Computed values

When the self-trapped-hole peroxide state (q = +2) in low-density amorphous InGaZnO<sub>4</sub> (ρ = 5.24 g/cm³) (on atoms within a few Å of an O site at the top of the valence band, originally bonded to Ga at 1.88 Å, Zn at 1.94 Å, In at 2.01 Å, Fermi level at the conduction band minimum, against the perfect film) is calculated with DFT-HSE06 (remark: a learned potential made the glass; not checked against measurements, and a related check on crystals missed; one site in one model), the defect formation energy, q = +2 is 3.66 eV.
We ran r2SCAN+rVV10 on a Br atom (bonded to Hf, and to Ru of the surface; one of 2 alike) of intact adsorbed HfBr4 on bare Ru(0001) (coverage 0.99 per nm²) and found that its r(Br-Hf) is 2.61 Å, its adsorbate–substrate bond distance d(Br–Ru) is 2.68 Å and its vertical distance above the highest heavy atom of the adsorbate-free surface is 2.7 Å.
We ran r2SCAN+rVV10 on the rock-salt phase of Al<sub>0.75</sub>Sc<sub>0.25</sub>N containing 6.25 at.% Be (cation basis) with a compensating N-site vacancy fraction of 2.08% (zero external stress, random alloy modelled by one Al<sub>33</sub>Sc<sub>12</sub>Be<sub>3</sub>N<sub>47</sub> SQS) and found that its volume per cation is 18.14 Å3.
When a Cl<sub>i</sub> center in diamond cubic Si (total spin moment of 0 μB in the +1 charge state and 1 μB in the 0 charge state) is calculated with HISS (remark: depends on the cell's size; such values missed their lab check), the energy released on relaxing charge state +1 from the equilibrium geometry of charge state 0 to its own is 0.03 eV, the dimensionless Huang–Rhys coupling constant S for the defect relaxing in charge state +1 from its charge 0 geometry is 0.91, the effective vibrational quantum ħΩ at charge +1 along the generalized coordinate Q between charge states +1 and 0 is 30 meV, the energy released on relaxing charge state 0 from the equilibrium geometry of charge state +1 to its own is 0.02 eV, the dimensionless Huang–Rhys coupling constant S for the defect relaxing in charge state 0 from its charge +1 geometry is 0.78 and the effective vibrational quantum ħΩ at charge 0 along the generalized coordinate Q between charge states +1 and 0 is 24 meV.